Computed values

Crystal, Symmetry, Functional, Atomic volume [Å³/atom]
Ta5W3, R32, MS-B86bl, 17.3
ordered WTe1.5S0.5, Cm, rVV10, 24.8
PdNi7, R-3m, MEAM (force field), 11.6
AgAu3In4Sn4, P-43m, DFT-r2SCAN, 24.6